PET-OMat-S (machine-learned potential) run on Zr2Ti2CrN5 [Immm], +1.5% uniaxial strain along [100] finished: strain energy = 2.434 meV/atom, uniaxial normal stress (compression negative) = 4.941 GPa
DFT-PBE run on NbW2Al intermetallic [Fm-3m] finished: DOS near E_F (about ±0.2 eV) = 0.923 states/eV per atom, ⟨v_F⟩ = 4.373 10⁵ m/s, Hill-averaged shear modulus G_H = 45.13 GPa, Hill-averaged Young's modulus = 126.4 GPa, elastic modulus C11 = 222.3 GPa, elastic modulus C12 = 206.2 GPa
DFT-PBEsol run on ZrSnS4 (zirconium tin sulfide), 2D form, lattice fixed to that of TiSnS4 finished: work function = 6.19 eV
rev-vdW-DF2 run on Sr2TiSnO6 (strontium titanium tin oxide) [P4/m], -2.25% (110) biaxial strain, out-of-plane dimension fixed finished: m_e* = 0.46 m0